compound & symmetry & functional & mass density [g/cm^3] & formation energy ΔEcp relative to the most competing phases [meV per atom] & E_coh [eV/atom] & N(EF) [per eV per atom] \\
\hline
AlNi4 & No. 87 & r2SCAN+rVV10 & 8.03 & 50 & 4.96 & 0.86 \\